Computed values

Compound, Case, Functional, Length of the Mo–Br bond that is cleaved in the reaction [Å], MBO(Mo–Br) for the bond broken during the reaction, Length of the H–O bond that is cleaved in the reaction [Å], MBO(H–O) for the bond broken during the reaction, Mo–O separation for the bond created by the reaction [Å], Mayer bond index of the Mo-O bond that the reaction creates
reactant complex of the gas-phase protolysis MoO2Br2 + CH3C(O)OH → MoO2(CH3C(O)O)Br + HBr, singlet spin state, ωB97X-D3(BJ), 2.47, 0.86, 0.98, 0.90, 2.34, 0.21